DFT results

[MACE-MPA-0 (machine-learned potential)] AlGaCo (P42/mmc), +1% uniaxial strain along [001]: ΔE vs. the undeformed cell = 1.192 meV/atom, uniaxial tensile stress (negative in compression) = 2.561 GPa
[r2SCAN+D3(BJ)] rutile MgF2 (P42/mnm), -1% biaxial strain in the (001) plane: ΔE vs. the undeformed cell = 1.811 meV/atom, average in-plane stress (tensile positive) = -2.179 GPa
[PET-OMat-S (machine-learned potential)] Al3Fe5 (Cmmm), +1.5% uniaxial strain along [001]: ΔE vs. the undeformed cell = 1.662 meV/atom, uniaxial tensile stress (negative in compression) = 3.072 GPa
[r2SCAN] Co2Ta (Fd-3m), +1.5% biaxial strain in the (001) plane (remark: doubtful): ΔE vs. the undeformed cell = 5.761 meV/atom, average in-plane stress (tensile positive) = 4.687 GPa